Calculated properties

Task: estimate the rev-vdW-DF2 result for the saddle point for O migration into the Si-terminated (111) surface of CoSi2 (the most weakly bound atom of an adsorbed layer of 4.0 O atoms/nm² (2 per cell), with the others left on the surface, between its most stable site up to 2.58 Å deep and that 2.58 to 5.16 Å deep).
Answer: nearest-neighbor O–Si distance 1.70 Å

Task: estimate the r2SCAN+rVV10 result for a 3-atom Ir nanocluster on NH2- and H-functionalized Si(100)-(2×1) (one of each per dimer, all NH2 along one edge of the row) (lowest form found, including any reaction with the surface) (remark: may include a change of the surface itself; an atom lies within the surface; it reacts with the surface, and a lower structure may well be missing).
Answer: shortest Ir-Ir bond length in the cluster 2.73 Å, d_min to surface H 1.61 Å, Σq_Bader over the cluster atoms -3.77 e, ms of the cluster (Hirshfeld, net) 0.0 μ_B and metal–support adhesion energy of the whole cluster, with the free cluster held in its adsorbed shape (positive if bound) 13.74 eV

Task: estimate the rev-vdW-DF2//r2SCAN+rVV10 result for the reaction Y* + 3 F* + 2 Sn(acac)2(g) → Y vacancy + YF(acac)2(g) + 2 SnF(acac)(g) at a top Y atom (originally bonded to 3 O and 3 F) on fluorinated bixbyite Y2O3(111), with 3.1 F per nm² (1.94 nm² cell) (remark: r2SCAN+rVV10 missed its lab check on which materials etch).
Answer: overall reaction energy per atom removed 6.29 eV

Task: estimate the RPBE result for the Ir adatom on fcc Ir(111) (ideal cut) (remark: the same calculation in r2SCAN missed its lab check).
Answer: barrier height for migration 0.36 eV and activation energy of diffusion, formation plus migration 1.98 eV